Task: estimate the r²SCAN+rVV10 result for a substrate-free Hf₀.₅Zr₀.₅O₂ film with a thickness of 6 cation layers, cut parallel to the (100) plane of the polar Pca21 crystal (P ∥ c, alternating Hf/Zr planes, 1 HCl(ads)/26 Å² on each face) (remark: not checked against measurements; the bare film is only metastable).
Answer: energy change from the bare film (per HCl taken up, negative if favorable) -1.750 eV

Q: What does PBEsol on r²SCAN+rVV10 geometries give for a free-standing (011) film of 8 cation layers cut from polar orthorhombic (Pca21) HfO2 (polar axis c, with 3 × (O replaced by 2 F) on each face per 37 Å² cell) (remark: not checked against measurements; includes the effect of the field from its faces' net charge; the bare film is only metastable)?
A: The energy change from the bare film (per O replaced by 2 F, taking up HF and giving off H2O, negative if favorable) is -1.849 eV.